Simulation summary

| compound | symmetry | case | functional | remark | result |
|---|---|---|---|---|---|
| Ba4TcO6 | #139 | - | r2SCAN meta-GGA | - | calculated energy band gap 1.6 eV |
| KNa11BiNb3O16 | #5 | (010) surface | r2SCAN meta-GGA | - | surface energy 0.8 J/m² |
| ZrSi | #141 | (114) surface | r2SCAN meta-GGA | - | surface energy 1.8 J/m² |
| Ag2ZnSiTe4 | #82 | H at an interstitial site | r2SCAN, against HSE06's band edges | - | donor ionisation energy (E_C − E_D) 0.88 eV; defect acceptor level above the valence band edge 0.63 eV; distance of the deepest charge transition level from the closer band edge 0.63 eV; E_f(H_i⁺, E_F = E_VBM) 1.12 eV |
| Ba3SnO5 | #123 | - | r2SCAN meta-GGA | - | shear modulus μ 52 GPa; modulus of elasticity 132 GPa |
| Na2NiCuAl4Si2 | #139 | - | r2SCAN meta-GGA | - | incompressibility 57 GPa |
| Ti2CO | #141 | - | r2SCAN meta-GGA | - | theoretical density 5.16 g/cm3; energy relative to competing phases 25 meV/atom; atomization energy per atom 6.89 eV per atom; density of states at the Fermi energy 0.38 per eV per atom |
| TlBa2AlS4 | #62 | - | r2SCAN+rVV10 | - | heat of formation -1.8 eV per atom |
| FeCoB8 | #10 | - | r2SCAN meta-GGA | - | magnetic moment per atom 0.1 Bohr magnetons per atom |
| Ga3CrO6 | #11 | - | r2SCAN+U | with most of the surface rearranged | Wulff-averaged surface energy 0.97 J/m²; area fraction of the dominant facet family in the Wulff shape 51 %; equilibrium crystal shape (ECS) flatness 1.81; degree of elongation of the equilibrium particle shape 1.06; degree of sphericity of the equilibrium crystal habit 0.78; formation energy of a 5-nanometer particle -2.128 eV per atom |
| Sr4TaO6 | #167 | - | r2SCAN meta-GGA | - | largest atomic magnetic moment 0.21 Bohr magnetons; μ_0M_s 0.00 T; energy by which FM order is favored over the best competing order -31.7 meV per magnetic atom |
| VNiPt | Cmcm | - | r2SCAN meta-GGA | - | heat of formation -0.4 eV per atom |
| NaCaHO | #129 | - | r2SCAN+rVV10 | - | shear modulus μ 46 GPa; modulus of elasticity 108 GPa |
| Zr4C3Bi | #194 | - | r2SCAN meta-GGA | - | volume per atom 16 Å³/atom |
| BaPbHf2O6 | #146 | - | r2SCAN meta-GGA | - | heat of formation -3.2 eV per atom |
| HgZn3Si4As8 | #17 | (201) surface | r2SCAN meta-GGA | - | surface energy 0.7 J/m² |
| ScHfRe3Al | #160 | - | r2SCAN meta-GGA | - | heat of formation -0.5 eV per atom |
| ScPtGa | Pnma | - | r2SCAN meta-GGA | - | volume per atom 17 Å³/atom |
| Ba3Sn(PF6)8 | #8 | (001) surface | r2SCAN+rVV10 | - | surface energy 0.2 J/m² |
| Sr3AlN3 | P63/m | (0001) surface | r2SCAN+rVV10 | - | surface energy 0.7 J/m² |
| Sc2GaSiSe4 | #164 | - | HSE06 hybrid DFT | - | magnetic moment per atom 0.0 Bohr magnetons per atom |
| Bi2In3O5F5 | #2 | (100) surface | r2SCAN meta-GGA | - | surface energy 0.6 J/m² |
| LuMn26Co27 | #160 | - | r2SCAN meta-GGA | - | calculated energy band gap 0.0 eV |
| Zr7Sn16TcO47F | #8 | (111) surface | r2SCAN meta-GGA | - | surface energy 1.2 J/m² |